{"formula": "silver iron indium oxide Ag2FeInO4", "sg": "P-3m1", "xc": "r2SCAN+U", "rms atomic displacement of silver per Cartesian direction at 298 K [Å]": 0.109, "rms atomic displacement of iron per Cartesian direction at 298 K [Å]": 0.079, "rms atomic displacement of indium per Cartesian direction at 298 K [Å]": 0.073, "rms atomic displacement of oxygen per Cartesian direction at 298 K [Å]": 0.082}
{"formula": "FeMgP4O12", "sg": "C2/c", "xc": "r2SCAN+U", "rms atomic displacement of magnesium per Cartesian direction at 298 K [Å]": 0.081, "rms atomic displacement of iron per Cartesian direction at 298 K [Å]": 0.078, "rms atomic displacement of phosphorus per Cartesian direction at 298 K [Å]": 0.074, "rms atomic displacement of oxygen per Cartesian direction at 298 K [Å]": 0.103}
{"formula": "titanium niobium carbide Ti4NbC4", "sg": "I4/m", "xc": "r2SCAN meta-GGA", "rms atomic displacement of titanium per Cartesian direction at 298 K [Å]": 0.052, "rms atomic displacement of niobium per Cartesian direction at 298 K [Å]": 0.062, "rms atomic displacement of carbon per Cartesian direction at 298 K [Å]": 0.059}
{"formula": "strontium cadmium platinum oxide Sr3CdPtO6", "sg": "R-3c", "xc": "r2SCAN meta-GGA", "rms atomic displacement of strontium per Cartesian direction at 298 K [Å]": 0.077, "rms atomic displacement of cadmium per Cartesian direction at 298 K [Å]": 0.080, "rms atomic displacement of platinum per Cartesian direction at 298 K [Å]": 0.055, "rms atomic displacement of oxygen per Cartesian direction at 298 K [Å]": 0.083}
{"formula": "lithium calcium arsenide LiCaAs", "sg": "Pnma", "xc": "r2SCAN meta-GGA", "rms atomic displacement of lithium per Cartesian direction at 298 K [Å]": 0.122, "rms atomic displacement of calcium per Cartesian direction at 298 K [Å]": 0.099, "rms atomic displacement of arsenic per Cartesian direction at 298 K [Å]": 0.089}
{"formula": "magnesium beryllium selenide MgBe2Se3", "sg": "Cc", "xc": "r2SCAN meta-GGA", "rms atomic displacement of magnesium per Cartesian direction at 298 K [Å]": 0.106, "rms atomic displacement of beryllium per Cartesian direction at 298 K [Å]": 0.101, "rms atomic displacement of selenium per Cartesian direction at 298 K [Å]": 0.088}
{"formula": "manganese tetraboride", "sg": "Pnnm", "xc": "r2SCAN meta-GGA", "rms atomic displacement of manganese per Cartesian direction at 298 K [Å]": 0.043, "rms atomic displacement of boron per Cartesian direction at 298 K [Å]": 0.059}
{"formula": "K2MnS2", "sg": "Ibam", "xc": "r2SCAN+rVV10", "rms atomic displacement of potassium per Cartesian direction at 298 K [Å]": 0.148, "rms atomic displacement of manganese per Cartesian direction at 298 K [Å]": 0.118, "rms atomic displacement of sulfur per Cartesian direction at 298 K [Å]": 0.132}
{"formula": "Ba3Mn2O6", "sg": "I4/mmm", "xc": "r2SCAN+U", "rms atomic displacement of barium per Cartesian direction at 298 K [Å]": 0.078, "rms atomic displacement of manganese per Cartesian direction at 298 K [Å]": 0.067, "rms atomic displacement of oxygen per Cartesian direction at 298 K [Å]": 0.090}
{"formula": "indium tantalum oxide InTa7O19", "sg": "P-6c2", "xc": "r2SCAN meta-GGA", "rms atomic displacement of indium per Cartesian direction at 298 K [Å]": 0.092, "rms atomic displacement of tantalum per Cartesian direction at 298 K [Å]": 0.063, "rms atomic displacement of oxygen per Cartesian direction at 298 K [Å]": 0.087}
{"formula": "Y5Mg24", "sg": "I-43m", "xc": "r2SCAN meta-GGA", "rms atomic displacement of yttrium per Cartesian direction at 298 K [Å]": 0.101, "rms atomic displacement of magnesium per Cartesian direction at 298 K [Å]": 0.123}
{"formula": "tetradymite-type Bi2Te2Se", "xc": "r2SCAN+rVV10", "rms atomic displacement of bismuth per Cartesian direction at 298 K [Å]": 0.117, "rms atomic displacement of tellurium per Cartesian direction at 298 K [Å]": 0.110, "rms atomic displacement of selenium per Cartesian direction at 298 K [Å]": 0.104}